formula; space group; method; result
C4H8CrO5; C2/c; r2SCAN+U+rVV10 shifted to the HSE06 gap; "refractive index at 589 nm (at 55° from a) 1.57; refractive index at 589 nm (along b) 1.62; refractive index at 589 nm (at 28° from c) 1.70"
ordered GeBr0.5Cl1.5; C2/m, #12; r2SCAN+rVV10; "hole mass (at 13° from the normal to the bc plane) 1.1 m_e; hole mass (along b) 4.0 m_e; hole mass (at 13° from c) 5.0 m_e"
ZrTi2N4; Cmcm, #63; r²SCAN; "mean Bader charge (Zr) 2.34 e; mean Bader charge (Ti) 2.08 e; mean Bader charge (N) -1.62 e"
neodymium oxychloride; P4/nmm, #129; r²SCAN; "field gradient Vzz (O) 0.132 ×10²¹ V/m²; field gradient's asymmetry (O) 0.00; quadrupole coupling size (O) 0.082 MHz; highest NQR line (O) 0.025 MHz; field gradient Vzz (Cl) -0.36 ×10²¹ V/m²; field gradient's asymmetry (Cl) 0.00"
Tl2AgNpBr8; P2/m; r2SCAN+U; formation energy -1.0 eV/atom
CdAl2Br6Cl2; P-3, #147; r2SCAN+rVV10 shifted to the HSE06 gap; "onset of direct absorption at 1 per μm 4.61 eV; calculated onset above band gap 0.25 eV; onset of direct absorption at 10 per μm 4.85 eV; direct absorption at 589 nm 0.00 per μm; efficiency of an ideal solar cell 0.5 μm thick by direct absorption 0.0 %"
SrCaMg2Ni; P4/mmm; r²SCAN; "nearest neighbours (Mg–Ni) 2.58 Å; nearest neighbours (Ca–Ni) 2.60 Å; nearest neighbours (Sr–Ca) 3.65 Å"
C3H10NI; P2_1/m, #11; r2SCAN+rVV10; "electrons per atom (filled shells, I 5p) 5.7; band centre from the valence band top (filled shells, I 5p) -0.35 eV"
Bi4SiTe7; P-3m1, #164; r2SCAN+rVV10; "gap slope with pressure -140 meV/GPa; calculated gap slope with log volume 4.14 eV; calculated least direct gap slope with log volume 4.19 eV; hydrostatic bulk modulus 29.5 GPa"
Ni5Te4; I4/m, #87; r²SCAN; formation energy -0.1 eV/atom
Sc3ZrCu2; P4/mmm; r²SCAN; magnetic moment 0.0 μB/atom
Y4BeI5; C2/m, #12; r2SCAN+rVV10; "unscreened plasma energy of free electrons 1.46 eV; least unscreened plasma energy over polarisations 0.90 eV; lowest plasmon 1.44 eV; width of clear window above plasmon 0.00 eV; sunlight absorbed by an opaque piece 73 %; daylight through a 10 nm film 64 %"